When an O atom (bonded to 1 In, 1 Ga and 1 Zn; 2.41 Å from the defect) at an O vacancy (charge +2; the missing O was bonded to 1 In and 2 Ga; nearest metals Ga at 1.9 Å, Ga at 2.0 Å, In at 2.4 Å, Ga at 3.3 Å and Ga at 3.5 Å) in a-InGaZnO4 at a low density of 4.75 g/cm³ is calculated with LAK on r2SCAN geometries (remark: such values missed their lab check; a learned potential made the glass), the oxygen-17 quadrupolar coupling C_Q is 3.89 MHz.
We ran HSE06 on r2SCAN geometries on an O atom (bonded to 4 Zn; 2.59 Å from the defect) at interstitial H (charge -1; as H on metal; nearest metals Zn at 1.7 Å, Zn at 1.9 Å, Zn at 2.3 Å, Zn at 2.6 Å and Zn at 3.1 Å) in amorphous oxide of In and Zn in the atomic ratio 1:5 (remark: such values missed their lab check; a learned potential made the glass; usually not the lowest form at this charge) and found that its oxygen-17 quadrupolar coupling C_Q is -1.44 MHz.
We ran LAK on r2SCAN geometries on an O atom (bonded to 2 In and 2 Ga at 1.86 to 2.24 Å) in amorphous mixed oxide of indium, gallium and zinc in the atomic proportions 2:1:1 (quenched structure 1, no defects) (remark: such values missed their lab check; a learned potential made the glass) and found that its oxygen-17 quadrupolar coupling C_Q is 2.63 MHz.
We ran DFT (r2SCAN) on an O atom (bonded to 1 In and 3 Zn at 1.91 to 2.15 Å) in amorphous In-Zn oxide (In:Zn = 1:3) (defect-free, quenched sample 1) (remark: such values missed their lab check; a learned potential made the glass) and found that its oxygen-17 quadrupolar coupling C_Q is 2.78 MHz and its electric field gradient asymmetry parameter is 0.27.
We ran HSE06 on r2SCAN geometries on an O atom (bonded to 2 In and 1 Ga at 1.83 to 2.31 Å) in amorphous In-Ga-Zn oxide (In:Ga:Zn = 1:3:6) (defect-free, quenched sample 2) (remark: such values missed their lab check; a learned potential made the glass) and found that its oxygen-17 quadrupolar coupling C_Q is 4.59 MHz.
When an O atom (bonded to 1 In, 1 Ga and 2 Zn; 3.71 Å from the defect) at interstitial H (charge +1; as a hydroxyl; nearest metals Zn at 2.3 Å, Zn at 2.3 Å, Zn at 2.5 Å, In at 2.6 Å and In at 2.7 Å) in amorphous mixed oxide of indium, gallium and zinc in the atomic proportions 3:1:2 is calculated with LAK on r2SCAN geometries (remark: such values missed their lab check; a learned potential made the glass), the oxygen-17 quadrupolar coupling C_Q is -2.07 MHz.
We ran DFT (r2SCAN) on an O atom (bonded to 3 Ga; 3.29 Å from the defect) at interstitial H (charge -1; as a hydroxyl; nearest metals Ga at 2.5 Å, Zn at 2.5 Å, Ga at 2.6 Å, In at 3.0 Å and Zn at 3.4 Å) in amorphous mixed oxide of indium, gallium and zinc in the atomic proportions 1:3:2 (remark: such values missed their lab check; a learned potential made the glass; metals trap two of the electrons, and in HSE06 such forms are almost never as stable as charge +1) and found that its oxygen-17 quadrupolar coupling C_Q is 5.84 MHz and its electric field gradient asymmetry parameter is 0.16.
When an O atom (bonded to 3 In and 1 Zn; 2.74 Å from the defect) at an O vacancy (charge +2; the missing O was bonded to 3 In and 1 Zn; nearest metals Zn at 2.5 Å, In at 2.6 Å, In at 2.7 Å, In at 2.7 Å and In at 3.0 Å) in amorphous In-Zn oxide (In:Zn = 5:1) is calculated with HSE06 on r2SCAN geometries (remark: such values missed their lab check; a learned potential made the glass), the oxygen-17 quadrupolar coupling C_Q is 4.11 MHz.
When an O atom (bonded to 1 In and 2 Ga at 1.82 to 2.15 Å) in amorphous mixed oxide of indium, gallium and zinc in the atomic proportions 1:1:2 (quenched structure 6, no defects) is calculated with DFT (r2SCAN) (remark: such values missed their lab check; a learned potential made the glass), the oxygen-17 quadrupolar coupling C_Q is 4.07 MHz and the electric field gradient asymmetry parameter is 0.27.
We ran r2SCAN with semicore states on an O atom (bonded to 1 In, 1 Ga and 1 Zn at 1.82 to 2.16 Å) in amorphous mixed oxide of indium, gallium and zinc in the atomic proportions 1:1:4 (quenched structure 3, no defects) (remark: such values missed their lab check; a learned potential made the glass; the sign means little, as η is near 1) and found that its oxygen-17 quadrupolar coupling C_Q is 4.85 MHz.